Simulation summary

GAM gives InPt2Ti (No. 225) (lattice parameters set to TiNi2In values) a density of states within about 0.2 eV of the Fermi energy of 0.807 states/eV per atom and an average Fermi velocity of 3.388 10⁵ m/s.

HSE06 predicts that BeZnGe2As4 (I-4) (+1% uniaxial strain along [110]) has an average volume per atom of 21.3 Å3/atom.